| Formula | Symmetry | Theory | Result |
|---|---|---|---|
| NbSnS2Se2 | P-3m1 | rVV10 | second-order elastic constant C33 44.12 GPa; second-order elastic constant C44 13.37 GPa; polycrystalline Poisson's ratio ν (Hill average) 0.252 |
| HfMo5 | P4/mmm | DFT (r2SCAN) | second-order elastic constant C33 375.0 GPa; second-order elastic constant C44 89.26 GPa; polycrystalline Poisson's ratio ν (Hill average) 0.301; polycrystalline longitudinal elastic wave velocity vl 5.778 km s⁻¹; transverse elastic wave velocity in the polycrystal 3.085 km s⁻¹; elastic Debye temperature θD 403.7 K |
| RbK2LaBr6 | R3 | N12 | second-order elastic constant C33 13.18 GPa; second-order elastic constant C44 5.16 GPa; polycrystalline Poisson's ratio ν (Hill average) 0.324; polycrystalline longitudinal elastic wave velocity vl 2.313 km s⁻¹; transverse elastic wave velocity in the polycrystal 1.180 km s⁻¹; elastic Debye temperature θD 113.0 K |
| Ca₂OPo | No. 129 | DFT (PBEsol) | second-order elastic constant C33 92.75 GPa; second-order elastic constant C44 17.19 GPa; polycrystalline Poisson's ratio ν (Hill average) 0.297 |